First-principles data

We ran optB88-vdW//rev-vdW-DF2 on the elementary step SiHOH* + * → OH* + SiH* on Ru(0001) (remark: the same calculation in rev-vdW-DF2 missed its lab check; a bond is so stretched that an adsorbate may be little more than its pieces; the barrier may be far too high, as the path may not begin at the reactant's lowest pose) and found that its activation barrier from the adsorbed reactant is 1.31 eV.